Simulation summary

Within PBEsol ΔSCF on r2SCAN+rVV10 geometries, a surface W atom (bonded to 10 W, and to N of the adsorbate; 0.1 Å above the adsorbate-free surface's top heavy atom; one of 3 alike) beside intact adsorbed N2O on bare W(110) (coverage 0.88 per nm²) (remark: its lab check passed, but had no case like this; at best metastable, as a reacted form is lower) is found to have a W 4f7/2 binding energy (referenced to the Fermi level, calibrated to one measured line) of 31.32 eV and a W 4f7/2 binding energy shift relative to the substrate peak of -0.08 eV.